First-principles data

MACE-MPA-0 (machine-learned potential) gives a neutral oxygen vacancy (site 3 of 3) in ordered Hf0.25Ti0.75O2 [C2/m] (36 atoms per supercell, pure elements as reference) an E_f of 4.04 eV.
GGA-PBEsol predicts that a neutral lead vacancy (site 2 of 3) in ordered PbS0.6Se0.4 [C2/m] (30 atoms per supercell, pure elements as reference) has an E_f of 2.21 eV.
RPBE predicts that the neutral lithium interstitial in CuAlTe2 [R3m] (28 atoms per supercell, pure elements as reference) (remark: doubtful: it includes the strain energy of another functional's geometry) has an E_f of -0.14 eV.
PET-OMAD-S (machine-learned potential) predicts that neutral tungsten on the selenium site (site 4 of 4) in ordered W0.5Mo0.5Se2 [C2/m] (24 atoms per supercell, pure elements as reference) (remark: doubtful: it includes the strain energy of another functional's geometry) has an E_f of 5.64 eV.
LDA gives neutral germanium on the silicon site (site 2 of 4) in GeSi4C4Sn [P3m1] (30 atoms per supercell, pure elements as reference) (remark: doubtful: it includes the strain energy of another functional's geometry) an E_f of 0.90 eV.
LDA predicts that neutral palladium on the copper site in Pd3Cu [I4/mmm] (Pd-rich case, periodic cell with 32 atoms) (remark: doubtful: it includes the strain energy of another functional's geometry) has an E_f of -0.01 eV.
optB88-vdW predicts that neutral platinum on the tellurium site in PtSeTe [P3m1] (27 atoms per supercell, pure elements as reference) (remark: doubtful: it includes the strain energy of another functional's geometry) has an E_f of 0.60 eV.
PET-OMat-S (machine-learned potential) gives a neutral tungsten vacancy in WMoP3As [Cm] (36 atoms per supercell, pure elements as reference) an E_f of 1.89 eV.